Simulation summary

* Y3Ge2Si2 in C2/m, (001) surface, 13.4 Å film: r²SCAN surface energy 1.01 J/m²
* Au8Ag3Al2 in Cmmm: HSE density of states within about 0.4 eV of the Fermi level 0.266 states/eV per atom
* Ga6Al2NP7 in Cm: r²SCAN0 calculated widest gap near the Fermi level 1.310 eV, calculated gap between filled and empty levels 1.310 eV
* Ag6TaNbS8 in P-4m2, neutral niobium-on-silver antisite (Nb(Ag)) (site 2 of 3), 32 atoms per supercell: vdW-DF-cx calculated widest gap near the Fermi level 0.708 eV, calculated gap between filled and empty levels 0.360 eV
* KCrC4H4O10 in C2/m, neutral O vacancy (site 2 of 3), 40-atom cell: r²SCAN calculated widest gap near the Fermi level 1.845 eV, calculated gap between filled and empty levels 1.845 eV
* Y2Pt3AlSi4 in P-4m2, neutral N interstitial, 30-atom cell, from the pure elements: r²SCAN+SOC (remark: doubtful: it includes the strain energy of another functional's geometry) formation energy 0.25 eV
* α-Sn in Fd-3m, C substituting for Sn, 1 in 32: r²SCAN density of states within about 0.4 eV of the Fermi level 0.101 states/eV per atom
* Cs2NaLi3As2 in Pm, neutral Li vacancy (next to 3 As, 1 Li and 2 Na), 32-atom cell: DFT-LDA calculated widest gap near the Fermi level 0.475 eV, calculated gap between filled and empty levels 0.000 eV
* CaFe2Ni3 in P6/mmm, hafnium dopant on a calcium site (Hf(Ca)), 1 of 6 replaced: PET-OMat-S (machine-learned potential) substitution energy -0.43 eV
* MAX-phase Hf2AlC, (10-10) surface plane, 5.6 Å thick layer: HSE work function 4.34 eV
* HfIrGe in P63mc, neutral hafnium-on-germanium antisite (Hf(Ge)), 36 atoms per supercell: HSE density of states within about 0.4 eV of the Fermi level 0.393 states/eV per atom
* ordered Ga0.375Al0.625Sb in R3m, neutral vacant gallium site (Va(Ga)) (site 3 of 3), 48 atoms per supercell: HSE calculated widest gap near the Fermi level 0.244 eV, calculated gap between filled and empty levels 0.000 eV
* Sr2PdAg in Fm-3m, (1 1 0) surface plane, 10.6 Å thick layer: r²SCAN density of states within about 0.2 eV of the Fermi level 0.499 states/eV per atom
* GeSbF5 in P1, bismuth dopant on an antimony site (Bi(Sb)) (site 1 of 2), 1 of 4 replaced: PET-OMat-S+D3(BJ) (machine-learned potential) substitution energy -0.42 eV
* LiVSe2 in R3m, (11-20) surface plane, 6.7 Å thick layer: r²SCAN ionization potential 5.15 eV
* In4GaTe4Se in Imm2, (1 0 0) surface plane, 8.5 Å thick layer: GGA-PBEsol density of states within about 0.2 eV of the Fermi level 0.441 states/eV per atom
* TaRu5Al4 in P4/mmm, copper dopant on a ruthenium site (Cu(Ru)) (next to 4 Al, 6 Ru and 4 Ta), 1 of 20 replaced: r²SCAN density of states within about 0.4 eV of the Fermi level 0.505 states/eV per atom
* SrIn2I4 in C2/m: BEEF-vdW calculated widest gap near the Fermi level 2.693 eV, calculated gap between filled and empty levels 2.693 eV
* aluminum orthoniobate (AlNbO4) in I41md: r²SCAN hole mass (harmonic mean over directions) 1.742 m_e
* americium diiodide (AmI2) in P21/c: HSE largest spin moment on one atom 6.721 μB
* Pd13Ag3 in Amm2, neutral vacant palladium site (Va(Pd)) (site 3 of 7), 32 atoms per supercell: r²SCAN mean outward shift of the defect site's first shell of neighbours -0.041 Å, largest shift of a host atom 0.086 Å
* Ti2V4W3 in P-3m1, (0001) surface plane, 8.0 Å thick layer: r²SCAN mean distance to the nearest neighbour 2.470 Å, distance between the film's outermost nuclei 6.420 Å, shortest distance between two atoms 2.347 Å
* Hg6SSe2Te3 in P1, I substituting for Te (site 1 of 3), 1 in 9: PET-OMat-S (machine-learned potential) substitution energy -0.42 eV
* Co3Pd5Ni2 in P3m1: optB88-vdW density of states within about 0.4 eV of the Fermi level 1.284 states/eV per atom, spin polarisation near the Fermi level -57.81 %, largest spin moment on one atom 1.922 μB